DFT results

Task: estimate the r²SCAN result for Hg2SiSe4 in I41/a, No. 88.
Answer: electron-phonon coupling strength calculated with r2SCAN at a hole concentration of 0.1 per atom 0.92, logarithmic average phonon frequency ω_log at 0.1 holes per atom in r2SCAN 4.7 meV, anisotropic T_c at a doping of 0.1 holes per atom (r2SCAN) 3.5 K and SC transition temperature (r2SCAN, hole-doped, 0.1 h⁺/atom) 3.0 K

Task: estimate the r²SCAN result for HgCd4Te5 in R3m.
Answer: electron-phonon coupling strength calculated with r2SCAN at a hole concentration of 0.1 per atom 0.24, logarithmic average phonon frequency ω_log at 0.1 holes per atom in r2SCAN 5.3 meV, anisotropic T_c at a doping of 0.1 holes per atom (r2SCAN) 0.0 K and SC transition temperature (r2SCAN, hole-doped, 0.1 h⁺/atom) 0.0 K